Calculated properties

We ran r²SCAN-L on iridium rhodium copper silicide (IrRhCuSi) [F$\bar{4}$3m] and found that its volume is 12.8 Å³ per atom.

We ran PET-OMAD-S (machine-learned potential) on intermetallic HfNb$_3$Ru$_2$Zn$_2$ [I4mm] and found that its volume is 16.0 Å³ per atom.

We ran DFT (PBEsol) on SnSiO4 [I-4] and found that its volume is 17.8 Å³ per atom.

When TiCrRu5Ir [Amm2] (at 12 GPa) is calculated with r²SCAN+SOC, the volume is 13.1 Å³ per atom.